Simulation summary

r²SCAN+rVV10 predicts that a free-standing (210) film of 11 cation layers cut from rock salt (Fm-3m) MgO (bare) (remark: not checked against measurements) has a mean bond length of O bound to 4 cations (at the surface) of 2.06 Å, a mean Bader charge of O bound to 4 cations (at the surface) of -1.66 e, a mean bond length of O bound to 5 cations (at the surface) of 2.04 Å and a mean Bader charge of O bound to 5 cations (at the surface) of -1.66 e.
r²SCAN+rVV10 predicts that a free-standing (111) film of 5 cation layers cut from polar orthorhombic (Pca21) HfO2 (polar axis c, with 1 × (O replaced by 2 F) on each face per 45 Å² cell) (remark: not checked against measurements) has a mean bond length of O bound to 4 cations (at the polarization's positive face) of 2.17 Å and a mean Bader charge of O bound to 4 cations (at the polarization's positive face) of -1.34 e.
r²SCAN+rVV10 gives a vacuum-separated ZrO$_{2}$ (111) slab containing 5 cation planes and constructed from the non-centrosymmetric orthorhombic structure (space group Pca2_1) (top and bottom surfaces each with 3 adsorbed NH$_{3}$ per 46 Å² cell, polar direction c) (remark: not checked against measurements) a mean bond length of O bound to 4 cations (at the polarization's negative face) of 2.20 Å and a mean Bader charge of O bound to 4 cations (at the polarization's negative face) of -1.34 e.
r²SCAN+rVV10 gives a free-standing (100) film of 6 cation layers cut from polar orthorhombic (Pca21) Hf0.5Zr0.5O2 (polar axis c, Hf and Zr in alternate planes, with 1 × (O replaced by NH) on each face per 26 Å² cell) (remark: not checked against measurements) a mean bond length of O bound to 4 cations (at the polarization's negative face) of 2.21 Å and a mean Bader charge of O bound to 4 cations (at the polarization's negative face) of -1.35 e.